With r²SCAN, we obtain for Ca:Hf₀.₅Zr₀.₅O₂ in the antipolar Pbca phase, 6.25 cation% Ca, with compensating V_O on 3.12% of O sites (in-plane lattice fixed to the polar phase's (001) plane at 0% biaxial strain, most stable orientation of this phase, one Hf₁₅Zr₁₅Ca₂O₆₂ special quasirandom structure) (remark: not checked against measurements) an energy relative to the polar Pca21 film of -13.4 meV per formula unit.

With PBEsol, we obtain for polar orthorhombic (Pca21) ZrO₂ with Sn on 6.25% of the cation sites (in-plane lattice fixed to the polar phase's (001) plane at 0% biaxial strain, most stable orientation of this phase, one Zr₃₀Sn₂O₆₄ special quasirandom structure) (remark: not checked against measurements) an energy relative to the polar Pca21 film of 0.0 meV per formula unit.

With PBEsol, we obtain for antipolar orthorhombic (Pbca) Hf0.5Zr0.5O2 (clamped to the polar phase's (101) plane at -1% biaxial strain, in its own lowest orientation, one quasi-random Hf16Zr16O64 cell) (remark: not checked against measurements) an energy relative to the polar Pca21 film of -17.9 meV per formula unit.

With LDA, we obtain for Gd:HfO₂ in the antipolar Pbca phase, 6.25 cation% Gd, with compensating V_O on 1.56% of O sites (in-plane lattice fixed to the polar phase's (111) plane at -2% biaxial strain, most stable orientation of this phase, one Hf₃₀Gd₂O₆₃ special quasirandom structure) (remark: not checked against measurements) an energy relative to the polar Pca21 film of -11.6 meV per formula unit.

With LDA, we obtain for Mg-substituted polar orthorhombic Hf₀.₅Zr₀.₅O₂ with Mg on 3.12% of cation sites and 1.56% of the O sites vacant to compensate it (in-plane lattice fixed to the polar phase's (001) plane at +3% biaxial strain, most stable orientation of this phase, one Zr₁₆Hf₁₅MgO₆₃ special quasirandom structure) (remark: not checked against measurements) an energy relative to the polar Pca21 film of -22.8 meV per formula unit.

With r²SCAN, we obtain for (Al, Ta) co-doped monoclinic Hf₀.₅Zr₀.₅O₂ (P21/c) with 6.25% Al and 6.25% Ta on the cation sites (in-plane lattice fixed to the polar phase's (001) plane at -2% biaxial strain, most stable orientation of this phase, one Hf₁₄Zr₁₄Al₂Ta₂O₆₄ special quasirandom structure) (remark: not checked against measurements) an energy relative to the polar Pca21 film of -46.0 meV per formula unit.

With PBEsol, we obtain for Sc-doped monoclinic HfO₂ (P21/c) with Sc on 6.25% of cation sites and charge-compensating vacancies on 1.56% of O sites (in-plane lattice fixed to the polar phase's (111) plane at +2% biaxial strain, most stable orientation of this phase, one Hf₃₀Sc₂O₆₃ special quasirandom structure) (remark: not checked against measurements) an energy relative to the polar Pca21 film of -18.5 meV per formula unit.

With LDA, we obtain for Sr-doped monoclinic Hf₀.₅Zr₀.₅O₂ (P21/c) with Sr on 3.12% of cation sites and charge-compensating vacancies on 1.56% of O sites (in-plane lattice fixed to the polar phase's (001) plane at +2% biaxial strain, most stable orientation of this phase, one Zr₁₆Hf₁₅SrO₆₃ special quasirandom structure) (remark: not checked against measurements) an energy relative to the polar Pca21 film of -60.1 meV per formula unit.

With r²SCAN, we obtain for polar orthorhombic (Pca21) ZrO2 with Zn on 3.12% of the cation sites and compensating vacancies on 1.56% of the O sites (clamped to the polar phase's (111) plane at 0% biaxial strain, in its own lowest orientation, one quasi-random Zr31ZnO63 cell) (remark: not checked against measurements) an energy relative to the polar Pca21 film of 0.0 meV per formula unit.

With PBEsol, we obtain for non-polar orthorhombic (Pbcn) HfO2 with In on 6.25% of the cation sites and compensating vacancies on 1.56% of the O sites (clamped to the polar phase's (001) plane at -2% biaxial strain, in its own lowest orientation, one quasi-random Hf30In2O63 cell) (remark: not checked against measurements) an energy relative to the polar Pca21 film of 38.7 meV per formula unit.

With HSE06 on r²SCAN+rVV10 geometries, we obtain for P42/nmc-phase ZrO₂ whose cation sites are 6.25% Mg and whose O sites are 3.12% vacant, the vacancies compensating the dopant (in-plane lattice fixed to the polar phase's (001) plane at +2% biaxial strain, most stable orientation of this phase, one Zr₃₀Mg₂O₆₂ special quasirandom structure) (remark: the same calculation in r2SCAN+rVV10 missed its lab check; the tetragonal cell is distorted, and is tetragonal only on average) an energy relative to the polar Pca21 film of 6.2 meV per formula unit.

Calculations on polar orthorhombic (Pca21) ZrO2 with uncompensated vacancies on 3.12% of the O sites (clamped to the polar phase's (001) plane at -2% biaxial strain, in its own lowest orientation, Zr32O62 cell) with HSE06 on r²SCAN+rVV10 geometries (remark: not checked against measurements) yield an energy relative to the polar Pca21 film of -16.6 meV per formula unit.

With LDA, we obtain for cerium-doped Hf₀.₅Zr₀.₅O₂, monoclinic P21/c polymorph, 12.5% cation-site doping (in-plane lattice fixed to the polar phase's (001) plane at -2% biaxial strain, most stable orientation of this phase, one Hf₁₄Zr₁₄Ce₄O₆₄ special quasirandom structure) (remark: not checked against measurements; the monoclinic phase is strongly distorted) an energy relative to the polar Pca21 film of -3.5 meV per formula unit.

With PBEsol, we obtain for tetragonal (P42/nmc) ZrO2 with Ce on 12.5% of the cation sites (clamped to the polar phase's (001) plane at -2% biaxial strain, in its own lowest orientation, one quasi-random Zr28Ce4O64 cell) (remark: the same calculation in r2SCAN+rVV10 missed its lab check) an energy relative to the polar Pca21 film of -12.0 meV per formula unit.

Calculations on polar orthorhombic (Pca21) HfO2 with La on 6.25% of the cation sites and compensating vacancies on 1.56% of the O sites (clamped to the polar phase's (111) plane at -2% biaxial strain, in its own lowest orientation, one quasi-random Hf30La2O63 cell) with r²SCAN+rVV10 (remark: not checked against measurements) yield an energy relative to the polar Pca21 film of -0.4 meV per formula unit.

With LDA, we obtain for Lu-substituted polar orthorhombic Hf₀.₅Zr₀.₅O₂ with Lu on 6.25% of cation sites and 1.56% of the O sites vacant to compensate it (in-plane lattice fixed to the polar phase's (111) plane at 0% biaxial strain, most stable orientation of this phase, one Hf₁₅Zr₁₅Lu₂O₆₃ special quasirandom structure) (remark: not checked against measurements) an energy relative to the polar Pca21 film of 0.0 meV per formula unit.

Calculations on Ba-doped monoclinic Hf₀.₅Zr₀.₅O₂ (P21/c) with Ba on 3.12% of cation sites and charge-compensating vacancies on 1.56% of O sites (in-plane lattice fixed to the polar phase's (111) plane at +3% biaxial strain, most stable orientation of this phase, one Zr₁₆Hf₁₅BaO₆₃ special quasirandom structure) with r²SCAN+rVV10 (remark: not checked against measurements) yield an energy relative to the polar Pca21 film of -42.2 meV per formula unit.

With r²SCAN+rVV10, we obtain for tetragonal (P42/nmc) ZrO2 with Y on 12.5% of the cation sites and compensating vacancies on 3.12% of the O sites (clamped to the polar phase's (001) plane at +2% biaxial strain, in its own lowest orientation, one quasi-random Zr28Y4O62 cell) (remark: this method missed its lab check; a more distorted form of the stress-free polar phase is lower; the tetragonal cell is distorted, and is tetragonal only on average) an energy relative to the polar Pca21 film of -18.0 meV per formula unit.

With r²SCAN, we obtain for La-substituted polar orthorhombic ZrO₂ with La on 6.25% of cation sites and 1.56% of the O sites vacant to compensate it (in-plane lattice fixed to the polar phase's (001) plane at +1% biaxial strain, most stable orientation of this phase, one Zr₃₀La₂O₆₃ special quasirandom structure) (remark: not checked against measurements) an energy relative to the polar Pca21 film of -5.1 meV per formula unit.

With r²SCAN, we obtain for Hf₀.₅Zr₀.₅O₂ in the tetragonal P42/nmc phase with 12.5% titanium substitution on the cation sublattice (in-plane lattice fixed to the polar phase's (001) plane at 0% biaxial strain, most stable orientation of this phase, one Hf₁₄Zr₁₄Ti₄O₆₄ special quasirandom structure) (remark: the same calculation in r2SCAN+rVV10 missed its lab check; the tetragonal cell is distorted, and is tetragonal only on average) an energy relative to the polar Pca21 film of 20.4 meV per formula unit.

Calculations on (La, Ta) co-doped monoclinic Hf₀.₅Zr₀.₅O₂ (P21/c) with 6.25% La and 6.25% Ta on the cation sites (in-plane lattice fixed to the polar phase's (001) plane at -2% biaxial strain, most stable orientation of this phase, one Hf₁₄Zr₁₄La₂Ta₂O₆₄ special quasirandom structure) with HSE06 on r²SCAN+rVV10 geometries (remark: not checked against measurements) yield an energy relative to the polar Pca21 film of -36.5 meV per formula unit.

With r²SCAN, we obtain for P42/nmc-phase ZrO₂ whose cation sites are 12.5% Ga and whose O sites are 3.12% vacant, the vacancies compensating the dopant (in-plane lattice fixed to the polar phase's (111) plane at +2% biaxial strain, most stable orientation of this phase, one Zr₂₈Ga₄O₆₂ special quasirandom structure) (remark: the same calculation in r2SCAN+rVV10 missed its lab check; the polar phase is strongly distorted; the tetragonal cell is distorted, and is tetragonal only on average) an energy relative to the polar Pca21 film of -24.6 meV per formula unit.

Calculations on Y-substituted polar orthorhombic HfO₂ with Y on 12.5% of cation sites and 3.12% of the O sites vacant to compensate it (in-plane lattice fixed to the polar phase's (111) plane at -2% biaxial strain, most stable orientation of this phase, one Hf₂₈Y₄O₆₂ special quasirandom structure) with PBEsol (remark: not checked against measurements) yield an energy relative to the polar Pca21 film of -0.3 meV per formula unit.

With r²SCAN, we obtain for Y-substituted polar orthorhombic HfO₂ with Y on 6.25% of cation sites and 1.56% of the O sites vacant to compensate it (in-plane lattice fixed to the polar phase's (001) plane at +1% biaxial strain, most stable orientation of this phase, one Hf₃₀Y₂O₆₃ special quasirandom structure) (remark: not checked against measurements) an energy relative to the polar Pca21 film of -5.7 meV per formula unit.

Calculations on P42/nmc-phase Hf₀.₅Zr₀.₅O₂ whose cation sites are 3.12% Be and whose O sites are 1.56% vacant, the vacancies compensating the dopant (in-plane lattice fixed to the polar phase's (001) plane at -2% biaxial strain, most stable orientation of this phase, one Zr₁₆Hf₁₅BeO₆₃ special quasirandom structure) with LDA (remark: the same calculation in r2SCAN+rVV10 missed its lab check) yield an energy relative to the polar Pca21 film of -5.3 meV per formula unit.

With PBEsol, we obtain for (Y, Ta) co-doped monoclinic HfO₂ (P21/c) with 6.25% Y and 6.25% Ta on the cation sites (in-plane lattice fixed to the polar phase's (001) plane at 0% biaxial strain, most stable orientation of this phase, one Hf₂₈Y₂Ta₂O₆₄ special quasirandom structure) (remark: not checked against measurements) an energy relative to the polar Pca21 film of -47.7 meV per formula unit.

With PBEsol, we obtain for P42/nmc-phase Hf₀.₅Zr₀.₅O₂ whose cation sites are 6.25% Mg and whose O sites are 3.12% vacant, the vacancies compensating the dopant (in-plane lattice fixed to the polar phase's (111) plane at 0% biaxial strain, most stable orientation of this phase, one Hf₁₅Zr₁₅Mg₂O₆₂ special quasirandom structure) (remark: the same calculation in r2SCAN+rVV10 missed its lab check; the tetragonal cell is distorted, and is tetragonal only on average) an energy relative to the polar Pca21 film of 2.1 meV per formula unit.

With r²SCAN, we obtain for Er-substituted polar orthorhombic ZrO₂ with Er on 6.25% of cation sites and 1.56% of the O sites vacant to compensate it (in-plane lattice fixed to the polar phase's (111) plane at +2% biaxial strain, most stable orientation of this phase, one Zr₃₀Er₂O₆₃ special quasirandom structure) (remark: not checked against measurements) an energy relative to the polar Pca21 film of 0.0 meV per formula unit.

With LDA, we obtain for Ca-doped monoclinic HfO₂ (P21/c) with Ca on 6.25% of cation sites and charge-compensating vacancies on 3.12% of O sites (in-plane lattice fixed to the polar phase's (001) plane at +2% biaxial strain, most stable orientation of this phase, one Hf₃₀Ca₂O₆₂ special quasirandom structure) (remark: not checked against measurements) an energy relative to the polar Pca21 film of -63.4 meV per formula unit.

With HSE06 on r²SCAN+rVV10 geometries, we obtain for antipolar orthorhombic (Pbca) HfO₂ doped with 12.5 cat.% Ce (in-plane lattice fixed to the polar phase's (111) plane at +2% biaxial strain, most stable orientation of this phase, one Hf₂₈Ce₄O₆₄ special quasirandom structure) (remark: not checked against measurements) an energy relative to the polar Pca21 film of 7.5 meV per formula unit.

With LDA, we obtain for Be-doped monoclinic ZrO₂ (P21/c) with Be on 3.12% of cation sites and charge-compensating vacancies on 1.56% of O sites (in-plane lattice fixed to the polar phase's (001) plane at 0% biaxial strain, most stable orientation of this phase, one Zr₃₁BeO₆₃ special quasirandom structure) (remark: not checked against measurements) an energy relative to the polar Pca21 film of -45.5 meV per formula unit.

Calculations on Gd-substituted polar orthorhombic ZrO₂ with Gd on 12.5% of cation sites and 3.12% of the O sites vacant to compensate it (in-plane lattice fixed to the polar phase's (001) plane at +2% biaxial strain, most stable orientation of this phase, one Zr₂₈Gd₄O₆₂ special quasirandom structure) with PBEsol (remark: not checked against measurements; a more distorted form of the stress-free polar phase is lower) yield an energy relative to the polar Pca21 film of -15.7 meV per formula unit.